First-principles data

Q: What does HSE06 at r2SCAN's lattice give for the tin-oxygen pair (Sn_Si–Oᵢ) in low quartz (SiO₂) (charge state +2, C1 symmetry)?
A: The oxygen–oxygen bond distance in the defect centre is 1.201 angstrom.